compound & system & functional & remark & electron affinity [eV] \\
\hline
BiSbSe$_2$Te & two-dimensional crystal, 2L, θ = 180°, Se atop Te & revPBE+D3(BJ) & doubtful & 4.43 \\
ordered In$_{0.5}$Ga$_{0.5}$S & two-dimensional crystal, bilayer, one layer rotated by 180°, S at the hollow site & HSE06@PBE & doubtful & 3.96 \\